Task: estimate the DD-PBE0 on HSE06 geometries result for a nearest-neighbor Sc_Hf–Hᵢ pair in o-hafnia (space group Pca2₁) (charge -1, spin 1/2, about C1 symmetry, nucleus: Sc with 7 O at 2.11 to 2.31 Å and 1 H at 2.39 Å, part of the defect, 2.39 Å from the atom with the most spin) (remark: this charge is never the stable one; the electron may be partly the host's own).
Answer: net spin on the atom (in its Voronoi cell) 0.004 electrons